{"formula": "barium tetragermanate (BaGe4O9)", "sg": "P321", "xc": "hybrid DFT (HSE06)", "calculated E_gap [eV]": 5.20}
{"formula": "V4C2H", "sg": "P-3m1", "xc": "DFT (r2SCAN)", "magnetic moment per atom [μB/atom]": 0.00}
{"formula": "RbNb5O13", "sg": "Immm", "xc": "DFT (r2SCAN)", "calculated density [g/cm^3]": 4.17, "E_compound − E_competing phases [meV atom⁻¹]": 20, "cohesive energy [eV atom⁻¹]": 6.53}
{"formula": "calcium metagermanate (CaGeO3)", "sg": "C2/c", "measured": "CaGeO3 (perovskite, Pnma): shear modulus = 109 GPa (isotropic aggregate)", "xc": "DFT (r2SCAN)", "shear modulus G [GPa]": 41, "modulus of elasticity [GPa]": 108}
{"formula": "InTe2", "sg": "P-3m1", "xc": "r2SCAN+rVV10", "magnetic moment per atom [μB/atom]": 0.00}
{"formula": "La4Os12Ir3As49", "sg": "R-3", "xc": "DFT-PBEsol", "calculated E_gap [eV]": 0.09}
{"formula": "ordered Ga0.5Al0.5Sb", "sg": "I-42d", "xc": "DD-r2SCANH with spin-orbit coupling", "offset of the lowest direct gap above the band gap computed with DD-r²SCANH [eV]": 0.14}
{"formula": "Hf3Ni4Sb4", "sg": "I-42m", "xc": "DD-r2SCANH with spin-orbit coupling", "offset of the lowest direct gap above the band gap computed with DD-r²SCANH [eV]": 0.35}
{"formula": "CoFeN2", "sg": "P-4m2", "xc": "DFT (r2SCAN)", "shear modulus G [GPa]": 53, "modulus of elasticity [GPa]": 141}
{"formula": "PtRhO4", "sg": "P2/m", "xc": "DFT (r2SCAN)", "remark": "the magnetic order is undecided", "magnetic moment per atom [μB/atom]": 0.17}
{"formula": "ordered In0.2Al0.8N", "sg": "P21", "case": "(001) facet", "xc": "DFT (r2SCAN)", "E_surf [J m⁻²]": 2.18}
{"formula": "olivine-type Mg2SiSe4", "xc": "r2SCAN+rVV10", "calculated density [g/cm^3]": 4.03, "E_compound − E_competing phases [meV atom⁻¹]": -26, "cohesive energy [eV atom⁻¹]": 3.83}